| compound | space group | case | theory | remark | magnetization M [μB/atom] |
|---|---|---|---|---|---|
| MgVO2 | C2/m | - | hybrid DFT (HSE06) | - | 0.00 |
| Mn3Si | Fm-3m | -1.2% uniaxial strain along [001] | DFT (PBEsol) | doubtful | 0.27 |